Simulation summary

formula & symmetry & case & functional & remark & result \\
\hline
Fe2MnPd2Ni3 & Pmm2 & - & DFT (PBE) & not the ground state & density ρ 9.017 g/cm^3; mean nearest-neighbour distance 2.533 Å; cell length a 3.660 Å; lattice constant b 3.734 Å; unit-cell edge length c 7.484 Å; mean bond length between the Mn site and its 12 nearest neighbours 2.690 Å \\
monoclinic Ti2SnO6 & C2, no. 5 & -1% biaxial strain in the (001) plane & r2SCAN meta-GGA & doubtful & hole effective mass mh* harmonically averaged over directions 3.503 m0 \\
monoclinic Mo4SSe7 & Pm, no. 6 & -1.5% biaxial strain in the (001) plane & GFN1-xTB (tight binding) & doubtful: it relaxed to a cell whose proportions differ from the given one's by over 8% & hole effective mass mh* harmonically averaged over directions 1.331 m0; strain energy per atom 4.459 meV/atom; mean biaxial stress (tension positive) -2.455 GPa \\
orthorhombic SnSiO4 & Pnc2, no. 30 & +2.25% shear strain between [001] and [010] & DFT (PBE) & - & strain energy per atom 0.465 meV/atom; τ_shear 0.633 GPa \\
Cu2GaN2I & I-4m2 & - & DFT (PBE) & - & ΔEf 0.37 eV atom⁻¹ \\
B2 HfPd & - & - & MACE-MPA-0 (machine-learned potential) & - & B0 137 GPa \\
rhombohedral hafnium nitride bromide & R-3m, no. 166 & on the lattice of HfNCl & PBE+D3(BJ) & - & hole effective mass mh* harmonically averaged over directions 0.572 m0 \\
trigonal Al2PAs & P3m1, no. 156 & +1.5% biaxial strain in the (0001) plane & r2SCAN meta-GGA & - & volume 22.2 A^3/atom \\